(10-14) Re5Sc3W surface (space group R-3m) | r2SCAN | surface energy: 2.86 J/m^2